DFT results

Rh(PF3)2 adsorbed at the Si-terminated (011) face of MnP-structured RhSi, with axes b < a < c was studied in rev-vdW-DF2, where its shortest Rh-Si distance (adsorbate Rh, surface Si) equals 2.32 Å, its d_min(Rh_ads-Rh_surf) equals 2.78 Å, its longest Rh-P bond length in the adsorbate equals 2.20 Å and its F–P bond length in the adsorbate equals 1.58 Å.